First-principles data

Within r2SCAN, triclinic ordered CuAs₁.₅P₀.₅ [#2] is found to have an energy relative to competing phases of 29 meV/atom.
Within r2SCAN+rVV10, orthorhombic Ac₂NiPo₆ [#38] is found to have a solar absorptance α_s (flat surface) of 43 %, a −ε′/ε″ (633 nm) of 0.04 and a power reflection coefficient at 633 nm of 57 %.
monoclinic ordered Na₀.₅Li₀.₅VO₃ [#15] was studied in r2SCAN+rVV10, where its net magnetic moment μ equals 0.00 Bohr magnetons per atom.
monoclinic MoOBr₂ [#12] was studied in optB86b-vdW, where its average volume per atom equals 21.5 Å3/atom.